* VB4O7 (space group Cmcm): r2SCAN+U shifted to the HSE06 gap direct absorption onset at α = 1 μm⁻¹ 3.83 eV, calculated absorption edge offset above Eg 0.10 eV, direct absorption onset at α = 10 μm⁻¹ 8.11 eV, direct contribution to the absorption coefficient at 589 nm 0.00 per μm, limiting efficiency of a 0.5-micrometre-thick solar cell based on the direct absorption spectrum 0.2 %
* Cr1 F5 Rb2 (space group Pnma): HSE06 calculated bandgap 5.8 eV
* Fe1 Ir9 Ti2 (space group P4/mmm): r²SCAN formation energy -0.6 eV/atom
* Ag1 C2 Fe1 O6 (space group R-3): HSE06 magnitude of the largest Fe magnetic moment within atomic spheres 4.09 Bohr magnetons
* Pt1 Sb2 Sr2 (space group C2/m): r2SCAN+rVV10 reflectance at 450 nm 35 %, reflectance at 550 nm 42 %, reflectance at 633 nm 36 %, reflectance at 650 nm 37 %
* Ag2 K2 S4 Ti1 (space group C222): HSE06 calculated minimum direct band gap 2.85 eV, calculated electronic band gap Eg with SOC included 2.41 eV
* La1 Pb1 Rh1 (space group P-62m): r²SCAN density of electronic states at εF 0.95 per eV per atom
* Pt1 Rh1 Sc2 (space group P4/mmm): r²SCAN mean atoms-in-molecules (AIM) basin volume for Sc 10.1 Å³, mean atoms-in-molecules (AIM) basin volume for Rh 23.1 Å³, mean atoms-in-molecules (AIM) basin volume for Pt 25.3 Å³
* La8 Rh1 Sb2 (space group C2/m): r²SCAN calculated electronic band gap Eg with SOC included 0.00 eV
* Ba4FeIr2O10 (space group Cmc21): r2SCAN+U Fe atomic magnetic moment μ(Fe) 3.73 Bohr magnetons
* Ba1 O12 W4 (space group Im-3m): r2SCAN+U position of the highest-frequency peak in the oxygen NQR spectrum 0.689 MHz
* ZrRh4Zn2Sn (space group P4/mmm): r²SCAN calculated bandgap 0.0 eV
* F1 Fr1 O2 Se1 (space group P21/m): r²SCAN minimum Se–O interatomic distance 1.64 Å, minimum Se–F interatomic distance 1.88 Å, minimum Fr–O interatomic distance 3.17 Å
* C15H15FN4O4 (space group P-1): r2SCAN+rVV10 2p-projected electron count per C site in the occupied bands 2.6, centre of gravity of the occupied C 2p states with respect to the top of the valence band -5.38 eV, 1s-projected electron count per H site in the occupied bands 0.6, centre of gravity of the occupied H 1s states with respect to the top of the valence band -5.70 eV, 2p-projected electron count per O site in the occupied bands 4.7, centre of gravity of the occupied O 2p states with respect to the top of the valence band -3.49 eV
* As1 P4 Sn5 (space group Immm): r²SCAN Fermi-level density of states g(EF) in the presence of SOC 0.31 per eV per atom
* Ca1 F7 Rb1 Zr1 (space group Cmcm): r2SCAN + SOC valence-band spin-splitting energy 0.00 meV, valence-band spin-splitting constant 0.00 eV Å, SOC-induced conduction-band spin splitting 0.00 meV, spin-splitting coefficient αCB 0.00 eV Å